{"formula": "Cs3ZnF5", "sg": "No. 140", "xc": "r2SCAN", "d_NN(Zn–F) [Å]": 1.89, "d_NN(Cs–F) [Å]": 2.93}
{"formula": "TlHoSiS4", "sg": "No. 11", "xc": "r2SCAN+rVV10", "d_NN(Si–S) [Å]": 2.10, "d_NN(Ho–S) [Å]": 2.73, "d_NN(Tl–S) [Å]": 3.13}
{"formula": "Y2ScP3", "sg": "No. 164", "xc": "r2SCAN", "d_NN(Sc–P) [Å]": 2.71, "d_NN(Y–P) [Å]": 2.82}
{"formula": "La2Pd3AgSi4", "sg": "No. 115", "xc": "r2SCAN", "d_NN(Pd–Si) [Å]": 2.45, "d_NN(Ag–Si) [Å]": 2.56, "d_NN(La–Si) [Å]": 3.26}
{"formula": "SrCo2P2N", "sg": "No. 139", "xc": "r2SCAN", "d_NN(P–N) [Å]": 1.71, "d_NN(Co–P) [Å]": 2.19, "d_NN(Sr–N) [Å]": 2.66}
{"formula": "BaSr3Au4", "sg": "Im-3m", "xc": "r2SCAN", "d_NN(Ba–Au) [Å]": 3.34, "d_NN(Sr–Au) [Å]": 3.34}
{"formula": "ZnScGaO4", "sg": "No. 160", "xc": "r2SCAN", "d_NN(Ga–O) [Å]": 1.89, "d_NN(Zn–O) [Å]": 1.96, "d_NN(Sc–O) [Å]": 2.13}
{"formula": "Ag4BiF10", "sg": "No. 87", "xc": "r2SCAN", "d_NN(Ag–F) [Å]": 2.23, "d_NN(Bi–F) [Å]": 2.34}
{"formula": "Zr5MoRu4", "sg": "No. 123", "xc": "r2SCAN", "d_NN(Zr–Ru) [Å]": 2.80, "d_NN(Zr–Mo) [Å]": 2.86}
{"formula": "Sr2CaPd3Pt6", "sg": "No. 166", "xc": "r2SCAN", "d_NN(Pd–Pt) [Å]": 2.69, "d_NN(Sr–Pt) [Å]": 3.12, "d_NN(Ca–Pd) [Å]": 3.13}
{"formula": "Ba2InBiP", "sg": "No. 11", "xc": "r2SCAN+rVV10", "d_NN(In–P) [Å]": 2.49, "d_NN(In–Bi) [Å]": 2.92, "d_NN(Ba–P) [Å]": 3.06}
{"formula": "NaBaNbSe4", "sg": "P21/m", "xc": "r2SCAN+rVV10", "d_NN(Nb–Se) [Å]": 2.37, "d_NN(Na–Se) [Å]": 3.09, "d_NN(Ba–Se) [Å]": 3.23}
{"formula": "Zr3Pd2CuZn3", "sg": "No. 189", "xc": "r2SCAN", "d_NN(Cu–Zn) [Å]": 2.50, "d_NN(Pd–Zn) [Å]": 2.70, "d_NN(Zr–Pd) [Å]": 2.78}
{"formula": "Ba2ThO4", "sg": "No. 55", "xc": "r2SCAN", "d_NN(Th–O) [Å]": 2.28, "d_NN(Ba–O) [Å]": 2.67}
{"formula": "V2Ni2Ga", "sg": "No. 65", "xc": "r2SCAN", "first-neighbor distance r(Ni–Ni) [Å]": 2.37, "d_NN(Ni–Ga) [Å]": 2.39, "first-neighbor distance r(V–V) [Å]": 2.54}
{"formula": "LaAgAl2", "sg": "No. 63", "xc": "r2SCAN", "d_NN(Ag–Al) [Å]": 2.57, "d_NN(La–Ag) [Å]": 3.40}